Calculated properties

formula	case	functional	remark	BE(I 3d5/2) relative to E_vac of the surface prior to adsorption (single-line experimental calibration) [eV]
HfO2 (amorphous, 6.7 surface OH per nm²)	I atom (bonded to Hf, and to Hf of the surface) of intact adsorbed HfI4, θ = 0.84 nm⁻²	HSE06 ΔSCF on r2SCAN+rVV10 geometries	its lab check passed, but had no case like this; one small patch, and a learned potential made the glass	623.61